Computed values

rev-vdW-DF2 gives Mo(N(CH3)2)4 adsorbed on Mo(321) precovered with 3.0 N(CH3)2 per nm² (simulation cell of 1.67 nm² in the surface plane) an internal Mo-H bond length of the adsorbate of 2.06 Å and an internal C-H bond length of the adsorbate of 1.15 Å.